C12H9BrN2 (P-1)
functional: r²SCAN+SOC
magnitude of the valence-band spin splitting: 0.00 meV
valence-band spin-splitting coefficient α: 0.00 eV Å
spin splitting of the conduction band: 0.00 meV
spin-splitting coefficient α for conduction electrons: 0.00 eV Å

ordered Hg0.5Cd0.5Te (Pmn21)
functional: r²SCAN+SOC
magnitude of the valence-band spin splitting: 0.00 meV
valence-band spin-splitting coefficient α: 0.33 eV Å
spin splitting of the conduction band: 13 meV
spin-splitting coefficient α for conduction electrons: 1.6 eV Å

cesium potassium lithium chloride (CsKLiCl3) (Cmcm)
functional: r²SCAN+SOC
magnitude of the valence-band spin splitting: 0.00 meV
valence-band spin-splitting coefficient α: 0.00 eV Å
spin splitting of the conduction band: 0.00 meV
spin-splitting coefficient α for conduction electrons: 0.00 eV Å

RbTlSe3 (Cmc21)
functional: r²SCAN+SOC
magnitude of the valence-band spin splitting: 10 meV
valence-band spin-splitting coefficient α: 0.18 eV Å
spin splitting of the conduction band: 19 meV

Ag2PO3F (C2/c)
functional: r²SCAN+SOC
magnitude of the valence-band spin splitting: 0.00 meV
valence-band spin-splitting coefficient α: 0.00 eV Å
spin splitting of the conduction band: 0.00 meV
spin-splitting coefficient α for conduction electrons: 0.00 eV Å

Rb2HPO3 (Pnma)
functional: r²SCAN+SOC
magnitude of the valence-band spin splitting: 0.00 meV
valence-band spin-splitting coefficient α: 0.00 eV Å
spin splitting of the conduction band: 0.00 meV
spin-splitting coefficient α for conduction electrons: 0.00 eV Å

Li2CO3 (P63/mcm)
functional: r²SCAN+SOC
magnitude of the valence-band spin splitting: 0.00 meV
valence-band spin-splitting coefficient α: 0.00 eV Å
spin splitting of the conduction band: 0.00 meV
spin-splitting coefficient α for conduction electrons: 0.00 eV Å

palladium vanadium oxide (PdV2O6) (C2/m)
functional: r²SCAN+SOC
magnitude of the valence-band spin splitting: 0.00 meV
valence-band spin-splitting coefficient α: 0.00 eV Å
spin splitting of the conduction band: 0.00 meV
spin-splitting coefficient α for conduction electrons: 0.00 eV Å